Computed values

Formula, Symmetry, System, Method, Result
Mg-Hf-Zn compound MgHfZn, P4/nmm, "(100) face, 8.0 Å film", optB88-vdW, WF 3.7 eV
Mn-Fe-Co-Ni compound Mn6Fe3Co2Ni, Cm, -, r2SCAN meta-GGA, enthalpy of formation 0.5 eV/atom
lanthanum zinc oxide La2ZnO2, I4/mmm, "neutral interstitial La, 25-atom cell, from the pure elements", r2SCAN meta-GGA, formation energy 2.5 eV
Pt-Ag compound Pt4Ag5, I4/mmm, -, PET-OMAD-S (machine-learned potential), "C44 69.13 GPa; Voigt-Reuss-Hill Poisson ratio ν_VRH 0.363; aggregate compressional wave velocity V_P 3.911 km/s; speed of sound (shear waves, polycrystal) 1.811 km/s; elastic Debye temperature θ_D 242.1 K"